Simulation summary

At the r²SCAN on r²SCAN+rVV10 geometries level, an unsupported 5-cation-layer ZrO2 (111) slab cleaved from the cubic Fm-3m phase (with 1 HF taken up on each face per 45 Å² cell) (remark: not checked against measurements) shows a bulk energy of the parent phase with respect to monoclinic P21/c bulk of 167.6 meV per cation. According to r²SCAN+rVV10, a freestanding (111)-oriented HfO2 thin film 3 cation layers thick, cut from the ferroelectric orthorhombic Pca2_1 phase (polar axis c, with 4 × (O replaced by 2 F) on each face per 45 Å² cell) (remark: not checked against measurements) has a bulk energy of the parent phase with respect to monoclinic P21/c bulk of 44.8 meV per cation. According to PBEsol on r²SCAN+rVV10 geometries, a free-standing (112) slab of tetragonal (P42/nmc) Hf0.5Zr0.5O2 with 8 cation layers (indexed on a 3.6 × 3.6 × 5.2 Å cell, Hf and Zr in alternate planes, with 1 NH3 taken up on each face per 37 Å² cell) (remark: not checked against measurements) has a bulk energy of the parent phase with respect to monoclinic P21/c bulk of 106.6 meV per cation.